crystal	symmetry	functional	permittivity at 633 nm (ε1)	permittivity at 633 nm (ε2)
CrRu4Al3	I4/mmm, tetragonal	r2SCAN	0.60	37
B2 PdCu	Pm-3m	r2SCAN	-7.8	20
Sc6Au5Sn	Immm, orthorhombic	r2SCAN	0.25	10
La2Cu3AgSn4	P-4m2, tetragonal	r2SCAN	-1.1	20
D019 MoRh3	P63/mmc, hexagonal	r2SCAN	5.5	58
Sc3InO2	Pmmn, orthorhombic	r2SCAN	7.6	17
Ti2NbFe5B2	P4/mbm, tetragonal	r2SCAN	17	40
BaAg3Sn	I4mm, tetragonal	r2SCAN	-1.7	21
CaZrCo4P4	P4/mmm	r2SCAN	2.2	17
RhAuZn2	I4/mmm	r2SCAN	-5.1	14
Pd7InGa2	I4/mmm	r2SCAN	-7.0	21
Ag6SnBi	Pmm2, orthorhombic	r2SCAN	-12	25
RhPtZn2	Fm-3m	r2SCAN	-1.7	21
Ba2MgAg3Zn4	P-4m2, tetragonal	r2SCAN	-14	9.5
Hf3Pd2Cu	P4/mmm	r2SCAN	-9.8	11
YPdAg	Cmcm	r2SCAN	-6.3	9.5